Simulation summary

- TiNbCo2Cu (Pmc2_1, #26): r²SCAN Debye temperature derived from elastic moduli 411.1 K